Crystal & Symmetry & System & Theory & Result \\
\hline
AlSiCN & Pmc21 & - & hybrid DFT (HSE06) & calculated least direct gap 4.36 eV; density 3.25 g/cm³; energy above competing phases 32 meV/atom \\
Pb$_3$SnTe$_4$ & P4/mmm, tetragonal & magnesium interstitial & r²SCAN+rVV10 & volume that one added Mg atom takes up 31.5 Å³; change of the cell's net moment with one Mg atom added 0.00 μB \\